Simulation summary

Crystal; Symmetry; Theory; Calculated band gap [eV]
PdY; Pm-3m; r2SCAN; 0.0
Tl2AlF5; P4/mmm; r2SCAN; 3.5
TiAg2BaSe4; Cc; HSE06; 2.2
RuYGe; Pnma; r2SCAN; 0.0